At the DFT (r2SCAN) level, Nb_Hf in monoclinic HfTi5N5 (C2/m) (substituted fraction x = 1/4) (remark: doubtful) shows a substitution energy of 1.31 eV.
At the DFT (r2SCAN) level, Pb_Ti (site 2 of 4) in rhombohedral Ti4CrCN4 (R3m) (substituted fraction x = 1/16) shows a substitution energy of 9.66 eV.
According to DFT-PBEsol, Si_Al (6-fold site) in monoclinic Sc3Cu2Al7 (C2/m) (substituted fraction x = 1/21) has a substitution energy of -0.06 eV.
At the DFT (LDA) level, As_Te in trigonal SbTeBr (P3m1) (substituted fraction x = 1/9) (remark: doubtful) shows a substitution energy of 0.88 eV.
At the hybrid DFT (HSE06) level, Ba_Rb in tetragonal RbLiTe (P4/nmm) (substituted fraction x = 1/16) shows a substitution energy of 0.48 eV.
According to DFT (r2SCAN), Zn_Ga in cubic MgHfRhGa (F-43m) (substituted fraction x = 1/8) has a substitution energy of 0.28 eV.
At the hybrid DFT (HSE06) level, W_Bi in monoclinic La4BiAs2Se (P2/m) (substituted fraction x = 1/4) (remark: doubtful: it includes the strain energy of another functional's geometry) shows a substitution energy of 6.88 eV.
According to PET-OMat-S (machine-learned potential), Al_Zn (4-fold site) in monoclinic Ba2Zn3In2 (C2/m) (substituted fraction x = 1/12) has a substitution energy of 0.08 eV.
At the PET-MAD-S 1.6 (machine-learned potential) level, Al_Mo in hexagonal Mo2Ga2C (P63/mmc) (substituted fraction x = 1/16) shows a substitution energy of 0.52 eV.
At the hybrid DFT (HSE06) level, I_Te (site 2 of 2) in monoclinic Y3SnTe2 (C2/c) (substituted fraction x = 1/12) shows a substitution energy of 1.44 eV.
According to DFT (r2SCAN), Mn_Ni in tetragonal Ru3NiAl4 (I4/mmm) (substituted fraction x = 1/4) has a substitution energy of 0.60 eV.
At the r2SCAN+SOC level, Sr_La in hexagonal LaNbSi3 (P63/mmc) (substituted fraction x = 1/6) shows a substitution energy of 1.22 eV.